When a silver dopant on a zinc site (AgZn) in indium gallium zinc oxide (ZnInGaO$_4$) (R3m) is calculated with r2SCAN meta-GGA, the distance from the Ag atom to its nearest neighbour, O (charge +1) is 2.00 Å, the displacement of the Ag atom from the lattice site (charge +1) is 0.15 Å, the distance from the Ag atom to its nearest neighbour, O (charge 0) is 2.08 Å, the displacement of the Ag atom from the lattice site (charge 0) is 0.08 Å, the distance from the Ag atom to its nearest neighbour, O (charge -1) is 2.16 Å and the displacement of the Ag atom from the lattice site (charge -1) is 0.30 Å.
When a silver interstitial ($\mathrm{Ag_{i}}$) in wurtzite zinc oxide is calculated with HSE06 hybrid DFT, the distance from the Ag atom to its nearest neighbour, O (charge +1) is 2.11 Å.
When Ag on Sn's site in α-SnO (P4/nmm) is calculated with DD-RSH-CAM, the distance from the Ag atom to its nearest neighbour, O (charge -1) is 2.52 Å and the displacement of the Ag atom from the lattice site (charge -1) is 0.34 Å.